Computed values

Al(N(CH3)2)(CH3)2 adsorbed on the aluminum-terminated (110) surface of γ-phase TiAl was studied in rev-vdW-DF2 (remark: some starts fell apart, so it may be short-lived), where its ΔE_ZPE upon adsorption equals 0.04 eV, its sum of net atomic Bader charges over the adsorbate equals -0.85 e, its work function change upon adsorption at one adsorbate per 1.37 nm² equals -0.35 eV and its ω_max of the adsorbate (harmonic) equals 3005 1/cm.

Al(CH3)2F adsorbed on Al/Ni-terminated NiAl(110) was studied in rev-vdW-DF2, where its ΔE_ZPE upon adsorption equals 0.01 eV, its sum of net atomic Bader charges over the adsorbate equals -0.22 e, its work function change upon adsorption at one adsorbate per 0.94 nm² equals 0.07 eV and its ω_max of the adsorbate (harmonic) equals 2994 1/cm.

Within rev-vdW-DF2, CH3CH2CH2CH3 on the (10-15) surface of ruthenium is found to have a ΔE_ZPE upon adsorption of -0.04 eV, a sum of net atomic Bader charges over the adsorbate of 0.03 e, a work function change upon adsorption at one adsorbate per 1.35 nm² of -0.70 eV and an ω_max of the adsorbate (harmonic) of 3008 1/cm.

Within rev-vdW-DF2, Al(CH3CH(CH2)CH3)2I adsorbed on Al-terminated θ-CuAl2(001) is found to have a ΔE_ZPE upon adsorption of -0.02 eV, a sum of net atomic Bader charges over the adsorbate of -0.50 e, a work function change upon adsorption at one adsorbate per 1.83 nm² of 0.06 eV and an ω_max of the adsorbate (harmonic) of 2991 1/cm.